Computed values

- the gas-phase reaction ZnPh2 → ZnPh + Ph: ωB97M-V//PBE0-D3(BJ) (remark: not checked against measurements) bond-breaking enthalpy at 298 K 350.5 kJ mol⁻¹, reaction free energy at 298 K and 1 bar 295 kJ mol⁻¹, reaction free energy at 500 K and 1 bar 255 kJ mol⁻¹, reaction free energy at 700 K and 1 bar 215 kJ mol⁻¹
- amorphous SiO2 with 4.1 F per nm², Cl atom (bonded to Si of the surface) of reacted BCl3 (split into BCl2 (on O) and Cl (on Si)), coverage 0.69 per nm²: r2SCAN on r2SCAN+rVV10 geometries (remark: one small patch, and a learned potential made the glass; the surface is metastable, as it has a lower form; other products may be lower) ground-state Bader charge of Cl -0.74 e, final-state partial charge on Cl from Bader analysis, including the charge of the core hole 0.04 e, extra electrons in the adsorbate's Bader volumes with the core hole relative to the ground state (overestimate of charge transfer) 0.20